DFT results

DFT (LDA) predicts that In4TiSc3 (space group I4/mmm) (with the lattice vectors of LuSc3In4) has a density of electronic states g(E) within roughly 0.2 eV on either side of the Fermi level of 1.123 states/eV per atom, a DOS spin polarization near EF of -2.17 % and a maximum local spin moment of 0.359 Bohr magnetons.
hybrid DFT (HSE06) predicts that AlB2-type tungsten diboride has a density of electronic states g(E) within roughly 0.2 eV on either side of the Fermi level of 0.397 states/eV per atom and an average Fermi velocity of 8.605 10⁵ m/s.
AM05 gives W3MoN4 (space group P3m1) a density of electronic states g(E) within roughly 0.2 eV on either side of the Fermi level of 0.625 states/eV per atom.
hybrid DFT (HSE06) predicts that InZrY2N (space group P4/mmm) has a density of electronic states g(E) within roughly 0.2 eV on either side of the Fermi level of 0.513 states/eV per atom.
r²SCAN+rVV10 predicts that Sn2NiSrGe (space group I4mm) has a density of electronic states g(E) within roughly 0.2 eV on either side of the Fermi level of 0.287 states/eV per atom.
DFT-PBEsol predicts that CrAu2O2 (space group P-3m1) (+1% biaxial strain parallel to (0001), zero out-of-plane strain) (remark: doubtful) has a density of electronic states g(E) within roughly 0.2 eV on either side of the Fermi level of 0.484 states/eV per atom.
hybrid DFT (HSE06) predicts that InAu2PdSb (space group P3m1) (with the lattice vectors of PdNi2InSb) has a density of electronic states g(E) within roughly 0.2 eV on either side of the Fermi level of 0.194 states/eV per atom.
DFT-PBEsol gives Ni2MgSb (space group Fm-3m) a density of electronic states g(E) within roughly 0.2 eV on either side of the Fermi level of 0.416 states/eV per atom and an average Fermi velocity of 6.329 10⁵ m/s.
DFT (r2SCAN) gives Al2AgBa (space group R-3m) a density of electronic states g(E) within roughly 0.2 eV on either side of the Fermi level of 0.739 states/eV per atom, an average Fermi velocity of 4.377 10⁵ m/s, a polarization-averaged intraband plasma energy of 4.532 eV, a (ρλ)_avg over directions of 14.62 10⁻¹⁶ Ω m², a resistivity–mean free path product in the basal plane of 13.37 10⁻¹⁶ Ω m² and a ρλ along the c-axis of 17.98 10⁻¹⁶ Ω m².
DFT-PBEsol predicts that Ga4Ca (space group I4/mmm) (with the lattice vectors of BaGa4) has a density of electronic states g(E) within roughly 0.2 eV on either side of the Fermi level of 0.291 states/eV per atom, a polarization-averaged intraband plasma energy of 5.473 eV, an in-plane Drude plasma frequency of 5.928 eV, a bare c-axis plasma frequency ωp,c of 4.424 eV, a (ρλ)_avg over directions of 15.30 10⁻¹⁶ Ω m² and a resistivity–mean free path product in the basal plane of 13.63 10⁻¹⁶ Ω m².
LAK predicts that ordered Ge0.75Sn0.25 (space group R3m) has a density of electronic states g(E) within roughly 0.2 eV on either side of the Fermi level of 0.020 states/eV per atom.
DFT (r2SCAN) predicts that Ge3C (space group P63mc) has a density of electronic states g(E) within roughly 0.2 eV on either side of the Fermi level of 0.128 states/eV per atom.
hybrid DFT (HSE06) predicts that AlZnCuY (space group R3m) (with the lattice vectors of CaCuZnAl) has a density of electronic states g(E) within roughly 0.2 eV on either side of the Fermi level of 0.414 states/eV per atom and an average Fermi velocity of 6.337 10⁵ m/s.
LAK gives Pt4Si (space group I4/m) a density of electronic states g(E) within roughly 0.2 eV on either side of the Fermi level of 0.542 states/eV per atom.
DFT (r2SCAN) gives SrAg4Sb2 (space group R-3m) a density of electronic states g(E) within roughly 0.2 eV on either side of the Fermi level of 0.130 states/eV per atom.
DFT-PBEsol predicts that ω-columbium (space group P6/mmm) has a density of electronic states g(E) within roughly 0.2 eV on either side of the Fermi level of 0.922 states/eV per atom and an average Fermi velocity of 4.526 10⁵ m/s.